According to r2SCAN+rVV10, H2O2 adsorbed on bare monoclinic HfO2(-111) (coverage 0.76 per nm², intact) (remark: at best metastable, as a reacted form is lower in r2SCAN+rVV10) has a shortest O_ads–Hf_surf bond distance of 2.22 Å, a minimum H···O distance of the O–H···O hydrogen bonds donated by the adsorbate of 1.36 Å, a largest O-H bond length change, adsorbed minus free molecule of 0.140 Å and a largest change in O-O bond length on adsorption of 0.003 Å.
According to transition-state theory with Eckart tunneling on ωB97M-V//ωB97X-D3(BJ), the bimolecular gas-phase exchange MoO2Br2 + AlH3 → MoH(O)2Br + AlH2Br (remark: not checked against measurements; in ωB97M-V at 300 °C it's limited by collisions, so only an upper bound; overstated, as the saddle lies below the reactants) has a log10 of the ratio of reaction rate to collision rate at 100 °C in the high-pressure limit of 0.0, a log10 of the ratio of reaction rate to collision rate at 200 °C in the high-pressure limit of 0.0, a log10 of the ratio of reaction rate to collision rate at 300 °C in the high-pressure limit of 0.0 and a log10 of the ratio of reaction rate to collision rate at 400 °C in the high-pressure limit of 0.0.
At the transition-state theory on HSE06-D3(BJ)//r2SCAN+rVV10 level, the reaction SiH3CH3(g) → SiH2CH3* + H* (dissociative adsorption; SiH2CH3 goes to the Ge atom and H to the Si atom) at the two atoms of one dimer (bare Si and bare Ge) on clean Si0.75Ge0.25(001)-(2×1) strained to Si (−1.0%) (2.36 nm² slab cell) (remark: r2SCAN+rVV10 missed its lab check on barriers; one random arrangement of the alloy) shows a log10 r (r in s⁻¹ per free site), from the gas phase at 1 Torr and 400 °C of 3.2, a log10 r (r in s⁻¹ per free site), from the gas phase at 1 Torr and 600 °C of 3.0, a log10 r (r in s⁻¹ per free site), from the gas phase at 1 Torr and 800 °C of 2.9, a log10 r (r in s⁻¹ per free site), from the gas phase at 1 Torr and 1000 °C of 2.9, a log10 k (s⁻¹) for barrier crossing from the adsorbed state, 400 °C of 8.5 and a log10 k (s⁻¹) for barrier crossing from the adsorbed state, 600 °C of 9.4.
According to transition-state theory on r2SCAN+rVV10, (1-ethyl-1,4-cyclohexadiene)(ethylbenzene)ruthenium adsorbed on TiN(100) (clean surface) (lateral cell area: 1.16 nm²) (remark: not checked against measurements; a lower, reacted state exists; crowded by its periodic images) has an Arrhenius parameter E_a of molecular desorption at 250 °C of 1.17 eV, a log10 A (s⁻¹), molecular desorption, 250 °C of 18.2, a log10 of the first-order rate constant for molecular desorption in s⁻¹ at 150 °C of 4.2, a log10 of the first-order rate constant for molecular desorption in s⁻¹ at 250 °C of 6.9, a log10 of the first-order rate constant for molecular desorption in s⁻¹ at 350 °C of 8.7 and a log10 of the first-order rate constant for molecular desorption in s⁻¹ at 450 °C of 10.0.